1. Al(acac)3 adsorbed on α-cristobalite SiO2(101) with 4.9 single silanols per nm², coverage 0.61 per nm², intact: r²SCAN+rVV10 length of the shortest O-H···O H-bond, measured from the surface H atom to the acceptor 1.75 Å, largest Al-O bond length change upon adsorption 0.027 Å, largest C-O bond length change upon adsorption 0.020 Å, largest adsorption-induced change in C-C bond length -0.010 Å